First-principles data

[DFT-r2SCAN] tinaksite (Ca2HK2NaO20Si7Ti): hole effective mass along [100] = 8.6 mₑ
[r2SCAN+U+rVV10] Cl9Cs2KMn3 (R3m): mh* (ab plane) = 5.2 mₑ
[r2SCAN+rVV10] Br6HoSb (C2): hole mass 14° off the bc-plane normal = 1.2 mₑ, mh* (14° from c) = 2.5 mₑ, b-axis hole effective mass = 3.3 mₑ
[r2SCAN+rVV10] C12H8CdN2O3S2 (P-1): effective hole mass along a direction 23° from the a axis = 7.6 mₑ, effective hole mass 15° away from the [01−1] direction = 19 mₑ, effective hole mass 10° away from the [1−1−1] direction = 29 mₑ
[r2SCAN+rVV10] Zr3Br4Cl2 (P3m1): mh* (ab plane) = 0.47 mₑ
[DFT-r2SCAN] La2O2S3Sn (Pnma): hole eff. mass (c direction) = 1.1 mₑ, hole effective mass along [100] = 1.3 mₑ, b-axis hole effective mass = 1.6 mₑ
[DFT-r2SCAN] CsK2O4Re (I-4): mh* (ab plane) = 8.3 mₑ, hole eff. mass (c direction) = 14 mₑ
[r2SCAN+U+rVV10] monoclinic CrI3: effective hole mass 3° away from the [101] direction = 0.84 mₑ, b-axis hole effective mass = 1.4 mₑ, effective hole mass 4° away from the [10−1] direction = 4.4 mₑ
[r2SCAN+rVV10] K2NiTe2 (Immm): hole effective mass along [100] = 1.5 mₑ, b-axis hole effective mass = 2.7 mₑ, hole eff. mass (c direction) = 7.0 mₑ
[DFT-r2SCAN] CaF6GaIn (P312): mh* (ab plane) = 1.9 mₑ, hole eff. mass (c direction) = 1.9 mₑ
[r2SCAN+rVV10] C13H14F3NO3 (P21): hole effective mass along [100] = 4.0 mₑ, b-axis hole effective mass = 7.8 mₑ
[DFT-r2SCAN] Am3BiO14Sn4 (R-3m): mh* (ab plane) = 3.6 mₑ, hole eff. mass (c direction) = 13 mₑ